DFT results

With PBEsol, we obtain for HgCu2Sr2O2Se2 in I4/mmm a density of states N(E) averaged over approximately EF ± 0.2 eV of 0.054 states/eV per atom. With PBEsol, we obtain for Mg2PbSiBi4 in I-4 a density of states N(E) averaged over approximately EF ± 0.2 eV of 0.093 states/eV per atom. With HSE06, we obtain for Al2AuZr2 in P4/mbm a density of states N(E) averaged over approximately EF ± 0.2 eV of 0.229 states/eV per atom. With LDA, we obtain for AgSbS in Pmn21 a density of states N(E) averaged over approximately EF ± 0.2 eV of 0.329 states/eV per atom. Calculations on In2Ag2Se3S in Pm (+2% uniaxial strain along [010]) with LAK yield a density of states N(E) averaged over approximately EF ± 0.2 eV of 0.033 states/eV per atom. Calculations on Be3Hg2S2Te3 in Imm2 with BEEF-vdW yield a density of states N(E) averaged over approximately EF ± 0.2 eV of 0.058 states/eV per atom. Calculations on Ti3Ta2CN4 in P-6m2 with PBEsol yield a density of states N(E) averaged over approximately EF ± 0.2 eV of 0.642 states/eV per atom, a spin polarization around the Fermi energy of 11.73 %, an isotropic shear modulus μ (Hill approximation) of 178.7 GPa, a Hill Young's modulus EH of 446.0 GPa, a C11 of 557.9 GPa and a C12 of 175.4 GPa. With LAK, we obtain for Pd3V in Pm-3m (+1.5% uniaxial strain along [111]) (remark: not the ground state) a density of states N(E) averaged over approximately EF ± 0.2 eV of 1.225 states/eV per atom, a Fermi velocity averaged over the Fermi surface of 2.543 10⁵ m/s, a spin polarization around the Fermi energy of 76.37 % and a maximum spin magnetic moment on a single atom of 1.791 Bohr magnetons. With HISS+SOC, we obtain for MoTaN in P4/nmm a density of states N(E) averaged over approximately EF ± 0.2 eV of 0.207 states/eV per atom. Calculations on SnIrNb6 in Pm-3 with OFR2 yield a density of states N(E) averaged over approximately EF ± 0.2 eV of 1.124 states/eV per atom. With HSE06, we obtain for PtTi2 in I4/mmm a density of states N(E) averaged over approximately EF ± 0.2 eV of 0.426 states/eV per atom, a Fermi velocity averaged over the Fermi surface of 6.591 10⁵ m/s, an isotropic shear modulus μ (Hill approximation) of 78.39 GPa, a Hill Young's modulus EH of 205.4 GPa, a C11 of 272.5 GPa and a C12 of 143.6 GPa. Calculations on B2 PdCu in Pm-3m with HSE06 yield a density of states N(E) averaged over approximately EF ± 0.2 eV of 0.196 states/eV per atom and a Fermi velocity averaged over the Fermi surface of 10.38 10⁵ m/s.